Computed values

- AlB4N5 (I-4m2), -1.5% biaxial (100) strain at constant perpendicular cell length: HSE06 theoretical minimum vertical band gap 4.939 eV, E(ε) − E(0) 9.376 meV/atom, average in-plane stress (tensile positive) -15.27 GPa
- NiPt3Se4 (Fmmm), using the NiPt3S4 cell parameters: HSE06 theoretical minimum vertical band gap 1.085 eV
- As3B2Ga (Imm2), using the GaB2P3 cell parameters: CAM-B3LYP theoretical minimum vertical band gap 4.150 eV
- Cd3Mg2O6Zn (P2/m), uniaxial [010] strain of -1.5%: PBE0@PBE theoretical minimum vertical band gap 2.836 eV